DFT results

HSE06 on r²SCAN geometries gives an O atom (neighbours Ga at 1.82 Å (which has 4 O), In at 2.08 Å (4 O), In at 2.18 Å (6 O); 2.75 Å from the defect) at an O vacancy (charge +1; the missing O was bonded to 1 In, 1 Ga and 1 Zn; nearest metals In at 1.8 Å, Zn at 2.1 Å, Ga at 2.8 Å, In at 3.0 Å and Ga at 3.3 Å) in InGaZnO₄ in a low-density amorphous state at 5.24 g/cm³ (remark: a learned potential made the glass; this form is never the stable one in HSE06) a s-projected atomic spin population (PAW sphere) of 0.006 electrons and a p component of the local spin magnetization in the PAW sphere of 0.059 electrons.
LAK on r²SCAN geometries predicts that a Ga atom (neighbours O at 1.79, 1.82, 1.89 and 1.90 Å; nearest metal Ga at 2.89 Å; 4.61 Å from the defect) at an O vacancy holding two H (charge +1; as H2; the missing O was bonded to 3 Ga; nearest metals Ga at 1.7 Å, Ga at 2.6 Å, Ga at 2.8 Å, Ga at 2.9 Å and Ga at 3.4 Å) in Ga-Zn-O in the amorphous phase (Ga:Zn at. ratio 5:1) (remark: a learned potential made the glass; this form is never the stable one in HSE06) has a s-projected atomic spin population (PAW sphere) of 0.001 electrons, a p component of the local spin magnetization in the PAW sphere of 0.001 electrons and a l = 2 spin population in the atom's PAW augmentation sphere of 0.000 electrons.
LAK on r²SCAN geometries predicts that an O atom (neighbours Ga at 1.91 Å (which has 4 O), Zn at 2.00 Å (4 O), In at 2.16 Å (4 O), Zn at 2.22 Å (4 O); 3.09 Å from the defect) at an O vacancy holding one H (charge 0; as H on metal; the missing O was bonded to 2 In and 1 Ga; nearest metals In at 1.7 Å, In at 2.0 Å, Ga at 2.2 Å, Zn at 3.4 Å and Zn at 3.5 Å) in amorphous In-Ga-Zn oxide (In:Ga:Zn = 1:3:2) (remark: a learned potential made the glass; this form is never the stable one in HSE06) has a s-projected atomic spin population (PAW sphere) of 0.005 electrons and a p component of the local spin magnetization in the PAW sphere of 0.031 electrons.
LAK on r²SCAN geometries predicts that a Zn atom (neighbours O at 1.90, 1.95, 2.02 and 2.08 Å; nearest metal Zn at 2.99 Å; 4.97 Å from the defect) at an O vacancy (charge +1; the missing O was bonded to 2 Ga and 2 Zn; nearest metals Ga at 1.7 Å, Zn at 2.4 Å, Zn at 2.7 Å, Ga at 2.9 Å and Zn at 3.3 Å) in amorphous Ga-Zn oxide (Ga:Zn = 1:2) (remark: a learned potential made the glass; it may ionize in a larger cell; this form is never the stable one in HSE06) has a s-projected atomic spin population (PAW sphere) of 0.001 electrons, a p component of the local spin magnetization in the PAW sphere of 0.001 electrons and a l = 2 spin population in the atom's PAW augmentation sphere of 0.001 electrons.
r2SCAN meta-GGA predicts that an O atom (neighbours Zn at 1.97 Å (which has 3 O), Zn at 2.03 Å (4 O), In at 2.17 Å (5 O), In at 2.43 Å (4 O); 3.01 Å from the defect) at an O vacancy (charge +1; the missing O was bonded to 1 In and 2 Zn; nearest metals Zn at 1.9 Å, In at 2.0 Å, Zn at 2.4 Å, Zn at 2.8 Å and In at 3.4 Å) in amorphous In-Ga-Zn oxide (In:Ga:Zn = 1:1:2) (remark: a learned potential made the glass; this form is never the stable one in HSE06) has a s-projected atomic spin population (PAW sphere) of 0.008 electrons and a p component of the local spin magnetization in the PAW sphere of 0.062 electrons.
r2SCAN meta-GGA gives an H atom (neighbours Ga at 1.68 Å (which has 4 O), Ga at 2.00 Å (4 O); nearest O at 2.48 and 2.52 Å) at an O vacancy holding one H (charge 0; as H on metal; the missing O was bonded to 3 Ga; nearest metals Ga at 1.8 Å, Ga at 2.0 Å, Ga at 2.6 Å, Ga at 2.7 Å and Ga at 3.0 Å) in Ga₂O₃ in the amorphous state (remark: a learned potential made the glass; it may ionize in a larger cell; this form is never the stable one in HSE06) a s-projected atomic spin population (PAW sphere) of 0.003 electrons.
LAK on r²SCAN geometries gives an In atom (neighbours O at 2.07, 2.09, 2.09, 2.17 and 2.42 Å; nearest metal Zn at 2.88 Å; 4.97 Å from the defect) at an O vacancy (charge +1; the missing O was bonded to 1 In and 3 Zn; nearest metals In at 1.8 Å, Zn at 1.9 Å, Zn at 2.2 Å, Zn at 2.6 Å and Zn at 3.3 Å) in In-Zn-O in the amorphous phase (In:Zn at. ratio 1:1) (remark: a learned potential made the glass; it may ionize in a larger cell; this form is never the stable one in HSE06) a s-projected atomic spin population (PAW sphere) of 0.002 electrons, a p component of the local spin magnetization in the PAW sphere of 0.001 electrons and a l = 2 spin population in the atom's PAW augmentation sphere of 0.001 electrons.
LAK on r²SCAN geometries predicts that a Ga atom (neighbours O at 1.89, 1.95, 1.95, 1.95 and 2.01 Å; nearest metal Ga at 3.10 Å; 2.7 Å from the defect) at interstitial H (charge 0; as H on metal; nearest metals Zn at 1.8 Å, Ga at 2.6 Å, Ga at 2.7 Å, Ga at 2.8 Å and Ga at 2.9 Å) in Ga-Zn-O in the amorphous phase (Ga:Zn at. ratio 1:1) (remark: a learned potential made the glass; this form is never the stable one in HSE06) has a s-projected atomic spin population (PAW sphere) of -0.001 electrons, a p component of the local spin magnetization in the PAW sphere of -0.001 electrons and a l = 2 spin population in the atom's PAW augmentation sphere of 0.000 electrons.